Computed values

[DFT (LDA)] Ag5Au7 [C2/m], Pd replacing Ag (next to 5 Ag and 7 Au), sublattice concentration 1/15: electronic density of states near the Fermi level (within about 0.4 eV) = 0.270 states/eV per atom
[DFT-HSE06] TiAl2 [Cmmm], Sb substituting for Al (site 1 of 3), 1 in 24: electronic density of states near the Fermi level (within about 0.4 eV) = 0.328 states/eV per atom
[r2SCAN+SOC] HfPd4Sc3 [R-3m], Zr replacing Hf, sublattice concentration 1/4: electronic density of states near the Fermi level (within about 0.4 eV) = 0.712 states/eV per atom
[HISS] LaN2W [C2/m]: electronic density of states near the Fermi level (within about 0.4 eV) = 0.263 states/eV per atom
[r2SCAN+rVV10] Se8SnTi2Zr [C2/m], neutral Se vacancy defect (next to 1 Sn, 1 Ti and 1 Zr), 36-site supercell: electronic density of states near the Fermi level (within about 0.4 eV) = 0.160 states/eV per atom
[DFT-r2SCAN] AsPSb2Zr4 [P-3m1], neutral Zr vacancy defect (3-fold site), 32-site supercell: electronic density of states near the Fermi level (within about 0.4 eV) = 0.429 states/eV per atom
[HSEsol] CeMnNi4 [F-43m], Sm replacing Ce, sublattice concentration 1/4 (remark: doubtful): electronic density of states near the Fermi level (within about 0.4 eV) = 0.501 states/eV per atom, maximum spin magnetic moment on a single atom = 5.526 μB
[HSE12s+SOC] GaIr3Y2 [R-3m], Ge replacing Ga, sublattice concentration 1/4: electronic density of states near the Fermi level (within about 0.4 eV) = 0.492 states/eV per atom
[MS1] Sb4Te7Y [P-3m1]: electronic density of states near the Fermi level (within about 0.4 eV) = 0.379 states/eV per atom
[DFT-r2SCAN] RuPdSi4 [R-3m], Al substituting for Si (4-fold site), 6.25% Al: electronic density of states near the Fermi level (within about 0.4 eV) = 0.385 states/eV per atom
[r2SCAN+D3(BJ)-ATM] Cu3Zn [I4/mmm], Ga replacing Zn, sublattice concentration 1/9: electronic density of states near the Fermi level (within about 0.4 eV) = 0.272 states/eV per atom
[DFT-r2SCAN] Ir2Ni2Cu2AlGa5 [I4mm]: electronic density of states near the Fermi level (within about 0.4 eV) = 0.290 states/eV per atom, ΔH_mix relative to IrNiCuAl3 (P4mm) and IrNiCuGa3 (P4mm) = 20.59 meV atom⁻¹